Calculated properties

According to PBEsol, Si: silicon with 1 Al added and 3 Si removed, in charge state +1, structure bc3058 has an energy change from the start of 0.55 eV.